* gas-phase ion-pair formation e⁻ + SnCl3(OEt) → SnCl3⁻ + OEt⁺ (rearranged) + e⁻: r2SCAN-D4//ωB97X-D3(BJ) (remark: not checked against measurements) thermodynamic energy threshold E_thr at 0 K 5.27 eV
* the gas-phase dissociative ionization e⁻ + Sn(SiH3)4 → Sn(SiH3)3 + SiH3⁺ + 2 e⁻: r2SCAN-D4//ωB97X-D3(BJ) (remark: not checked against measurements) thermodynamic energy threshold E_thr at 0 K 10.88 eV